HSE06 gives V_O near the orthorhombic Hf<sub>0.5</sub>Zr<sub>0.5</sub>O<sub>2</sub>(100)/amorphous Al<sub>2</sub>O<sub>3</sub> interface (depth in a-Al<sub>2</sub>O<sub>3</sub> = 0.7 Å, relative to interface 1) (remark: one site in one model; a lower structure may be missing; this method missed its lab check) a (+2/+1) charge transition level above the VBM of orthorhombic Hf<sub>0.5</sub>Zr<sub>0.5</sub>O<sub>2</sub> of 4.42 eV.